First-principles data

| crystal | symmetry | system | measured | theory | remark | result |
|---|---|---|---|---|---|---|
| SbScSnTe4 | No. 160 | freestanding sheet, 1-layer-thick film | - | vdW-DF2 | doubtful | conduction band minimum below the vacuum level 3.91 eV |
| Sn2GeSi7 | Cm | - | - | DFT-r2SCAN | doubtful: it includes the strain energy of another functional's geometry | E_f 0.09 eV atom⁻¹ |
| (11-20) C2Ge2Si3Ta surface | No. 156 | slab thickness = 6.7 Å | - | DFT-r2SCAN | - | workfunction 4.81 eV |
| Sn3S2Se4 | P3m1 | neutral Sn vacancy (site 3 of 3), 36-atom cell, from the pure elements | - | PBE+D3(BJ) | doubtful | formation energy 2.93 eV |
| wurtzite SiGe | P63mc | (11-20) surface, 7.8 Å film, hydrogen-capped | - | HSE06@PBE | - | theoretical lowest direct bandgap 2.803 eV |
| In2Ga3P5 | Cm | - | - | DFT-PBE | - | E_f -0.34 eV atom⁻¹ |
| Cd8S7SeTe4Zn4 | No. 1 | - | - | HSE06@PBE | - | theoretical band gap 1.57 eV |
| Hf3Se8W | No. 25 | S on the Se site (site 2 of 4), 1 of 16 replaced | - | r²SCAN+D3(BJ) | - | energy of substitution -0.52 eV |
| Ba2H6LiNa | No. 225 | Pb on the Na site, 1 of 4 replaced | - | DFT-PBEsol | - | energy of substitution 3.59 eV |
| TaNbVC2N | Pm | - | - | PET-OMat-S (machine-learned potential) | - | G_VRH 118.0 GPa; Young's modulus E in the Hill approximation 306.5 GPa; highest Gamma-point phonon wavenumber of the calculated cell 723.3 1/cm; mixing enthalpy with respect to P-6 TaNbVN3 and P-6 TaNbVC3 -15.10 meV/atom |
| Zn4SnGeSi2N8 | P1 | - | - | DFT-PBE | - | effective mass of electrons 0.21 m₀ |
| (110) zinc-blende CdO surface | - | slab thickness = 10.8 Å | CdO (Fm-3m): optical gap 2.29 eV (polycrystal, direct, Burstein-shifted, electron concentration 0.9 to 1.6e20 cm-3, photocurrent quantum yield spectra) | DFT-PBE | - | theoretical band gap 0.45 eV |